Ge at the Σ13 (31-40) symmetric tilt grain boundary about [0001] in hcp Ru, one segregated atom for every 0.83 nm² of boundary; r2SCAN (remark: not checked against measurements; the host has moments that may be an artifact); free-surface segregation energy from a substitutional site in bulk Ru (negative if bound) (solute at its most stable site on either fracture surface) -2.43 eV